Simulation summary

| formula | symmetry | functional | calculated band gap [eV] |
|---|---|---|---|
| Na4BaSb2 | R-3m | DFT-HSE06 | 1.42 |
| monoclinic Ba3Ge3I2 | C2/m | r²SCAN+rVV10 | 0.00 |